At the r²SCAN level, cubic ZrCoRhGa [F-43m, no. 216] shows an interband part of Im ε(ω) at a photon energy of 3 eV of 17 and an interband part of Im ε(ω) at a photon energy of 5 eV of 13. At the r²SCAN level, cubic YMgAg₂ [Fm-3m, no. 225] shows an interband part of Im ε(ω) at a photon energy of 3 eV of 6.9 and an interband part of Im ε(ω) at a photon energy of 5 eV of 6.9. According to r²SCAN, tetragonal FeCu₅Al₂ [P4/mmm, no. 123] has an interband part of Im ε(ω) at a photon energy of 0.5 eV of 44, an interband part of Im ε(ω) at a photon energy of 0.75 eV of 39, an interband part of Im ε(ω) at a photon energy of 1 eV of 36, an interband part of Im ε(ω) at a photon energy of 1.25 eV of 25, an interband part of Im ε(ω) at a photon energy of 1.5 eV of 22 and an interband part of Im ε(ω) at a photon energy of 2 eV of 12. At the r²SCAN level, CeNi4Al [Cmmm] shows an interband part of Im ε(ω) at a photon energy of 3 eV of 12 and an interband part of Im ε(ω) at a photon energy of 5 eV of 6.4. At the r²SCAN level, triclinic Ru₂Rh₅Pt₂ [P-1, no. 2] shows an interband part of Im ε(ω) at a photon energy of 0.5 eV of 294, an interband part of Im ε(ω) at a photon energy of 0.75 eV of 142, an interband part of Im ε(ω) at a photon energy of 1 eV of 85, an interband part of Im ε(ω) at a photon energy of 1.25 eV of 64, an interband part of Im ε(ω) at a photon energy of 1.5 eV of 52 and an interband part of Im ε(ω) at a photon energy of 2 eV of 33. According to r²SCAN, orthorhombic ScMg₃Ag₂ [Pmc2₁, no. 26] has an interband part of Im ε(ω) at a photon energy of 3 eV of 9.3 and an interband part of Im ε(ω) at a photon energy of 5 eV of 2.5. According to r²SCAN, orthorhombic YRhGe [Cmcm, no. 63] has an interband part of Im ε(ω) at a photon energy of 0.5 eV of 25, an interband part of Im ε(ω) at a photon energy of 0.75 eV of 22, an interband part of Im ε(ω) at a photon energy of 1 eV of 25, an interband part of Im ε(ω) at a photon energy of 1.25 eV of 27, an interband part of Im ε(ω) at a photon energy of 1.5 eV of 25 and an interband part of Im ε(ω) at a photon energy of 2 eV of 26. At the r2SCAN+rVV10 level, PdZr2Te4 [C2/m] shows an interband part of Im ε(ω) at a photon energy of 0.5 eV of 39, an interband part of Im ε(ω) at a photon energy of 0.75 eV of 34, an interband part of Im ε(ω) at a photon energy of 1 eV of 30, an interband part of Im ε(ω) at a photon energy of 1.25 eV of 18, an interband part of Im ε(ω) at a photon energy of 1.5 eV of 12 and an interband part of Im ε(ω) at a photon energy of 2 eV of 13. At the r²SCAN level, rhombohedral Sr₂Zn₁₅Ga₂ [R-3m, no. 166] shows an interband part of Im ε(ω) at a photon energy of 3 eV of 13 and an interband part of Im ε(ω) at a photon energy of 5 eV of 3.5. At the r²SCAN level, tetragonal BaNbRhAs₂ [I-4m2, no. 119] shows an interband part of Im ε(ω) at a photon energy of 0.5 eV of 21, an interband part of Im ε(ω) at a photon energy of 0.75 eV of 12, an interband part of Im ε(ω) at a photon energy of 1 eV of 14, an interband part of Im ε(ω) at a photon energy of 1.25 eV of 15, an interband part of Im ε(ω) at a photon energy of 1.5 eV of 15 and an interband part of Im ε(ω) at a photon energy of 2 eV of 12. At the r²SCAN level, orthorhombic Y₂Au₃Si [Pmm2, no. 25] shows an interband part of Im ε(ω) at a photon energy of 0.5 eV of 53, an interband part of Im ε(ω) at a photon energy of 0.75 eV of 29, an interband part of Im ε(ω) at a photon energy of 1 eV of 23, an interband part of Im ε(ω) at a photon energy of 1.25 eV of 18, an interband part of Im ε(ω) at a photon energy of 1.5 eV of 18 and an interband part of Im ε(ω) at a photon energy of 2 eV of 15. According to r²SCAN, tetragonal UIrSi₃ [I4mm, no. 107] has an interband part of Im ε(ω) at a photon energy of 3 eV of 19 and an interband part of Im ε(ω) at a photon energy of 5 eV of 12. According to r²SCAN, La2PtCuGe4 [Amm2] has an interband part of Im ε(ω) at a photon energy of 0.5 eV of 74, an interband part of Im ε(ω) at a photon energy of 0.75 eV of 47, an interband part of Im ε(ω) at a photon energy of 1 eV of 36, an interband part of Im ε(ω) at a photon energy of 1.25 eV of 36, an interband part of Im ε(ω) at a photon energy of 1.5 eV of 22 and an interband part of Im ε(ω) at a photon energy of 2 eV of 19. According to r²SCAN, hexagonal TbNiIn [P-62m, no. 189] has an interband part of Im ε(ω) at a photon energy of 3 eV of 15 and an interband part of Im ε(ω) at a photon energy of 5 eV of 5.9. According to r²SCAN, BaAgSn2 [Cmcm] has an interband part of Im ε(ω) at a photon energy of 3 eV of 12 and an interband part of Im ε(ω) at a photon energy of 5 eV of 5.7. According to r²SCAN, orthorhombic Sr₃Pd₃Ga₈ [Immm, no. 71] has an interband part of Im ε(ω) at a photon energy of 0.5 eV of 47, an interband part of Im ε(ω) at a photon energy of 0.75 eV of 31, an interband part of Im ε(ω) at a photon energy of 1 eV of 27, an interband part of Im ε(ω) at a photon energy of 1.25 eV of 30, an interband part of Im ε(ω) at a photon energy of 1.5 eV of 29 and an interband part of Im ε(ω) at a photon energy of 2 eV of 23.